Calculated properties

When N incorporated on the O sublattice (site 3 of 4) in copper indium tungsten oxide CuInW₂O₈ (space group #3) (1 out of 16) is calculated with r2SCAN, the net spin moment of the cell is 1 μB and the largest spin moment on one atom is 0.471 μB.

We ran r²SCAN+D3(BJ) on Fe substituting for Sb (3-fold site) in Sb2AsS2 (space group C2/m) (1 in 12) and found that its net spin moment of the cell is 4.998 μB and its largest spin moment on one atom is 3.528 μB.

We ran OFR2 on H incorporated on the O sublattice (site 2 of 3) in orthorhombic dibarium silicate (space group #62) (1 out of 16) (remark: doubtful) and found that its net spin moment of the cell is 0.500 μB and its largest spin moment on one atom is 0.019 μB.

When Sb incorporated on the Sn sublattice in strontium tin fluoride Sr₂SnF₈ (space group #12) (1 out of 4) is calculated with SOGGA11, the net spin moment of the cell is 1 μB and the largest spin moment on one atom is 0.294 μB.

We ran r2SCAN on N incorporated on the O sublattice (site 4 of 5) in sodium triniobate (space group #59) (1 out of 32) and found that its net spin moment of the cell is 1 μB and its largest spin moment on one atom is 0.695 μB.

We ran r2SCAN on a neutral Ag vacancy in KAgO2 (space group Pmmm) (32-atom cell) and found that its net spin moment of the cell is 3 μB and its largest spin moment on one atom is 0.681 μB.

When neutral Cu at an interstitial site in AuSb₂F₁₂ (space group #2) (simulation box of 30 atoms) is calculated with r²SCAN+D3(BJ), the net spin moment of the cell is 1 μB and the largest spin moment on one atom is 0.521 μB.

We ran r²SCAN+D3(BJ) on As incorporated on the S sublattice in SiSSe (space group #12) (6.25% As doping) and found that its net spin moment of the cell is 1 μB and its largest spin moment on one atom is 0.381 μB.